Q: What does r2SCAN molecular dynamics give for the recoil ejection of F from the surface of initially bare Al(100), then modified (added F: 18.9 per nm²) (kick along the outward normal to the F atom, which has 1 F-Al bond to the surface and lies 0.01 Å below the highest atom, 1.27 nm² cell at 0 K, one trajectory after a recoil of 9.075 eV)?
A: The magnetic moment from the spin density inside the F's atomic spheres at a simulation time of 5.75 fs is 0.00 μB, the magnetic moment from the spin density inside the F's atomic spheres at a simulation time of 12.21 fs is 0.00 μB, the magnetic moment from the spin density inside the F's atomic spheres at a simulation time of 18.4 fs is 0.00 μB, the magnetic moment from the spin density inside the F's atomic spheres at a simulation time of 27.13 fs is 0.24 μB, the magnetic moment from the spin density inside the F's atomic spheres at a simulation time of 37.36 fs is 0.35 μB and the magnetic moment from the spin density inside the F's atomic spheres at a simulation time of 50.8 fs is 0.40 μB.